| crystal | system | method | remark | adsorption energy, negative when adsorption is favourable [eV] |
|---|---|---|---|---|
| trimethylchlorosilane (TMCS) adsorbed on clean Co(0001) | adsorbed without dissociation, 1.19/nm² | rev-vdW-DF2 | the same calculation in r2SCAN+rVV10 missed its lab check; at best metastable, as a reacted form is lower in r2SCAN+rVV10 | -0.54 |